* CuAl₂ (No. 140), Mn impurity, chemical potentials bounded by the elemental phases or spontaneous vacancy formation, competing compounds not considered: RPBE on r2SCAN geometries (remark: the same calculation in r2SCAN missed its lab check; this route is in doubt) equilibrium activation energy Q for diffusion via Al vacancies in the Cu-rich limit, measured from its lowest-energy site 1.62 eV, Q (V_Al mechanism, equilibrium, Al-rich, from the most stable site) 2.46 eV